Calculations on orthorhombic Ga (001) deposited on monoclinic Bi2Se3O10 (110) with r2SCAN+rVV10 with HSE06 band edges (remark: this method failed a lab check: a barrier's change between two metals on one substrate) yield a barrier height ΦBn of 0.90 eV.
With r2SCAN with hybrid band edges, we obtain for an a-Sr0.9Mg0.1O gate dielectric on GaN (remark: a learned potential made the glass; this method failed a lab check: barrier for electrons) an electron barrier from GaN into Sr0.9Mg0.1O of 1.152 eV.